Calculated properties

Task: estimate the r2SCAN+D3(BJ)-ATM result for a neutral vacancy on the potassium sublattice in orthorhombic ordered Cs₀.₇₅K₀.₂₅Cl (Cmmm, #65) (32-atom supercell, referenced to the pure elements).
Answer: defect formation energy 5.74 eV

Q: What does PET-MAD-S 1.6 (machine-learned potential) give for a neutral Al-on-Ti antisite (site 1 of 2) in Ti6CuAl (P-6m2) (24-atom cell, from the pure elements)?
A: The defect formation energy is -0.39 eV.

Q: What does PBEsol give for a neutral Sc vacancy (next to 4 Au, 4 Rh and 6 Sc) in Sc3RhAu2 (P4/mmm) (24-atom cell, from the pure elements)?
A: The defect formation energy is 2.86 eV.

Q: What does r2SCAN give for neutral iridium on the lanthanum site in tetragonal LaIrGe₂Si (I4mm, #107) (25-atom supercell, referenced to the pure elements)?
A: The defect formation energy is 5.28 eV.

Q: What does PBEsol give for a neutral O interstitial in V3P (Pm-3n) (32-atom cell, V-rich)?
A: The defect formation energy is -0.23 eV.

Q: What does LDA give for a neutral vacancy on the arsenic sublattice (site 1 of 2) in orthorhombic ordered GaP₀.₅As₀.₅ (Pmc2₁, #26) (32-atom supercell, referenced to the pure elements) (remark: doubtful: it includes the strain energy of another functional's geometry)?
A: The defect formation energy is 3.21 eV.

Task: estimate the PBEsol result for a neutral vacancy on the aluminum sublattice (next to 6 Al, 2 Pt and 6 Rh) in orthorhombic Rh₅PtAl₆ (Cmmm, #65) (36-atom supercell, referenced to the pure elements).
Answer: defect formation energy 2.35 eV

Q: What does MACE-MPA-0 (machine-learned potential) give for a neutral Hf-on-Ge antisite in Hf2NbGe (P4/mmm) (32-atom cell, from the pure elements)?
A: The defect formation energy is 2.09 eV.

Task: estimate the SevenNet-l3i5+D3(BJ) (machine-learned potential) result for a neutral vacancy on the selenium sublattice (6-fold site) in triclinic Sb₆Se₄Te₅ (P1̄, #2) (30-atom supercell, referenced to the pure elements).
Answer: defect formation energy 1.69 eV

Task: estimate the PBEsol result for a neutral Ca-on-Pd antisite in CaPdGa2Ge (I4mm) (25-atom cell, from the pure elements).
Answer: defect formation energy 2.62 eV

Q: What does PBEsol+D3(BJ) give for a neutral vacancy on the phosphorus sublattice (next to 4 B) in orthorhombic Al₂B₄N₃P₃ (C222, #21) (48-atom supercell, referenced to the pure elements) (remark: doubtful: it includes the strain energy of another functional's geometry)?
A: The defect formation energy is 2.71 eV.

Task: estimate the r2SCAN+D3(BJ)-ATM result for neutral niobium on the ruthenium site (next to 8 Nb and 6 Ru) in tetragonal Nb₄Ru₅Zn (P4/mmm, #123) (40-atom supercell, referenced to the pure elements).
Answer: defect formation energy -0.36 eV

Q: What does r2SCAN give for a neutral vacancy on the tellurium sublattice in trigonal HfTiSe₂Te₂ (P3̄m1, #164) (54-atom supercell, referenced to the pure elements) (remark: doubtful: it includes the strain energy of another functional's geometry)?
A: The defect formation energy is 2.66 eV.

Task: estimate the PBEsol result for a neutral vacancy on the sulfur sublattice (site 2 of 3) in monoclinic ordered CdS₀.₆Te₀.₄ (Cm, #8) (30-atom supercell, referenced to the pure elements).
Answer: defect formation energy 2.68 eV

Task: estimate the vdW-DF2 result for a neutral native indium interstitial in trigonal La₉In₃C₂ (P3̄m1, #164) (28-atom supercell, referenced to the pure elements) (remark: doubtful: it includes the strain energy of another functional's geometry).
Answer: defect formation energy 2.07 eV

Task: estimate the r2SCAN result for neutral magnesium on the zinc site (site 4 of 4) in trigonal MgHgZn₄S₆ (P3m1, #156) (36-atom supercell, referenced to the pure elements).
Answer: defect formation energy -1.37 eV